Computed values

Mo3S2Se3Te (space group No. 8), 2D form, 1-layer-thick film / r2SCAN+D3(BJ)-ATM+SOC (remark: doubtful) / EA: 3.65 eV